| Formula | Symmetry | System | Functional | Remark | Average relaxation-induced bond strain with respect to the ideal as-cut geometry [%] | Greatest width of the nanowire between atomic centres [Å] |
|---|---|---|---|---|---|---|
| Al3Sc | Pm-3m, no. 221 | free-standing wire, 0.55 nm across and running along [110],, modeled as a periodic Al6Sc2 cell of 8 atoms | DFT-r2SCAN | - | -0.4 | 3.9 |
| Os | P6_3/mmc, no. 194 | free-standing wire, 0.87 nm across and running along [10-10],, 20 atoms per period | DFT-r2SCAN | magnetic here, unlike the bulk, perhaps spuriously | -2.3 | 7.3 |
| CoAl | Pm-3m | free-standing 1.06 nm diameter [111] nanowire, 38 atoms per repeat, as Al19Co19 | DFT-PBEsol | - | -0.8 | 9.1 |
| CuAl2 | I4/mcm, no. 140 | free-standing wire, 0.95 nm across and running along [110],, modeled as a periodic Al28Cu14 cell of 42 atoms | DFT-r2SCAN | - | -1.1 | 8.9 |
| IrAl | Pm-3m | free-standing 1.84 nm diameter [110] nanowire, 84 atoms per repeat, as Al42Ir42 | DFT-r2SCAN | - | -0.7 | 17.7 |
| Ta | Im-3m | free-standing 0.63 nm diameter [110] nanowire, 8 atoms per repeat | DFT-r2SCAN | magnetic here, unlike the bulk, perhaps spuriously | -5.6 | 4.6 |
| CoSi | P2_13, no. 198 | free-standing wire, 0.78 nm across and running along [100],, modeled as a periodic Co10Si10 cell of 20 atoms | DFT-r2SCAN | magnetic here, unlike the bulk, perhaps spuriously | -1.5 | 6.6 |
| PtAl | P2_13, no. 198 | free-standing wire, 0.95 nm across and running along [110],, modeled as a periodic Al17Pt17 cell of 34 atoms | DFT-r2SCAN | partly reconstructed from the ideal cut | -1.3 | 8.6 |
| NiSi | Pnma, no. 62 | free-standing wire, 1.07 nm across and running along [001],, modeled as a periodic Ni21Si21 cell of 42 atoms | DFT-r2SCAN | partly reconstructed from the ideal cut | -0.1 | 10.6 |
| Au | Fm-3m, no. 225 | free-standing wire, 0.48 nm across and running along [110],, 3 atoms per period | DFT-r2SCAN | - | -2.8 | 2.9 |
| TiSi2 | Fddd | free-standing 1.21 nm diameter [100] nanowire, with a the shortest axis and c the longest, 39 atoms per repeat, as Ti13Si26 | DFT-r2SCAN | partly reconstructed from the ideal cut | 0.5 | 11.2 |
| W | Im-3m, no. 229 | free-standing wire, 1.28 nm across and running along [110],, 36 atoms per period | DFT-r2SCAN | magnetic here, unlike the bulk, perhaps spuriously | -1.8 | 11.5 |